Calculated properties

Ti3Mo3C2N4 in P3m1
functional: r²SCAN
mean atomic volume: 10.1 Å³ per atom

Si$_3$Ge$_2$Sn in P3m1, +1.5% uniaxial strain along [1-100]
functional: GFN1-xTB (tight binding)
mean atomic volume: 24.4 Å³ per atom